Computed values

crystal; case; method; remark; energy relative to 0.75 rock-salt SrO + 0.25 rock-salt BaO [meV per formula unit]
a (001) superlattice of rock-salt SrO and BaO; 3 and 1 cation planes in turn, stress-free; GGA-PBEsol; not checked against measurements; 55.9